Computed values

formula  system  theory  remark  shortest bond length Al-O [Å]  longest bond length Al-O [Å]
hydroxyl-covered (0001) face of alpha-Al₂O₃ bearing 15.3 bridged OH groups per square nanometre  surface Al atom (bonded to 5 O; 1.4 Å below the adsorbate-free surface's top heavy atom) beside intact adsorbed SnF4, areal coverage of 0.73 per square nanometer  r2SCAN+rVV10  at best metastable, as a reacted form is lower; a bond of the surface opens  1.78  1.91